When B replacing Si at a Si dangling bond with two C and one N back bonds near the 4H-SiC(11-20)/nitrided SiO2 interface (0.7 Å into the 4H-SiC from interface 1) is calculated with DFT-HSE06 (remark: one site in one model), the M_tot (spin) for charge state -1 is 1 μB, the length of the shortest bond formed by the B atom, with N, charge state -1 is 1.550 Å, the IAO charge on the boron atom (q = -1) is 0.04 e and the maximum Hirshfeld spin moment on a single atom (B), charge state -1 is 0.27 μB.